Simulation summary

- MoBe (space group Pm-3m, No. 221): r²SCAN current spin polarization (I_maj − I_min)/(I_maj + I_min) 0.00 %, minimum plasma energy ħω_p over all directions 7.80 eV, maximum directional plasma frequency ωp,max 7.80 eV, ρ0λ 5.2 10⁻¹⁶ Ω m², ρλ figure of merit along the optimum axis 5.2 10⁻¹⁶ Ω m², resistivity–mean free path product along the least favorable axis 5.2 10⁻¹⁶ Ω m²